First-principles data

ScMn2P2 (I4/mmm) was studied in PBEsol+SOC, where its magnetic moment equals 0.26 μB/atom.
Within PBEsol+DMFT, TiCo2Sn (P4/mmm) ((001) biaxial strain, ε = -1%) is found to have a maximum long-time d-shell magnetic moment in the paramagnetic phase of 0.430 μ_B, a max. instantaneous d moment of 1.599 μ_B and a ratio of the quasiparticle effective mass to the band mass of 1.694.
Sr3Al3Si2SbO14 (P321) was studied in optB88-vdW (remark: doubtful), where its hole effective mass (harmonic mean over directions) equals 4.707 m_e.
Within r2SCAN+SOC, Ba2AlO4 (I4/mmm) is found to have a V/N of 14.6 Å^3/atom.
Ti2Nb5 (R-3m) was studied in MACE-MPA-0 (machine-learned potential), where its bulk modulus K equals 135 GPa.
Ga2BPAs2 (Imm2) was studied in DFT (PBEsol) (remark: doubtful: the gap is so narrow that the bands may be inverted), where its hole effective mass (harmonic mean over directions) equals 0.174 m_e.
CrRuFeGa (F-43m) (using the CrRuFeAl cell parameters) was studied in r2SCAN meta-GGA, where its mean distance to the closest neighbouring atom equals 2.538 angstrom and its average nearest-neighbor distance at the 8-coordinate Ga site equals 2.538 angstrom.
BeHg3S2Se2 (R3m) was studied in PET-MAD-S 1.6+D3(BJ) (machine-learned potential), where its G_Hill equals 16.01 GPa, its Young's modulus (Voigt–Reuss–Hill average) equals 43.91 GPa, its elastic stiffness c11 equals 72.71 GPa, its elastic stiffness c12 equals 42.21 GPa, its elastic stiffness c13 equals 43.69 GPa and its elastic stiffness c33 equals 120.0 GPa.